DFT results

Within r²SCAN, orthorhombic Mn₆PdAu₂ in Fmmm, no. 69 is found to have a volume of 15.4 Å³ per atom.
monoclinic V₂NF in P2₁/c, no. 14 was studied in r²SCAN, where its volume equals 10.4 Å³ per atom.
Within r²SCAN, tetragonal RbAg₂As in P4/nmm, no. 129 is found to have a volume of 29.2 Å³ per atom.
MgZn2MnTe4 in I-42m was studied in r²SCAN+rVV10, where its volume equals 30.2 Å³ per atom.